First-principles data

1. N vacancy in the vicinity of the a-Si3N4/a-Al2O3 interface, z = 3.1 Å into a-Si3N4 (z = 0 at interface 2), bonding neighbors: 3 Si: DFT (r2SCAN) (remark: one site in one model; one charge is only metastable; the glass itself may hold the carrier; not converged with the cell's size; the same calculation in HSE06 missed its lab check) transition level above valence band of amorphous Si3N4 (+3/+1) -0.42 eV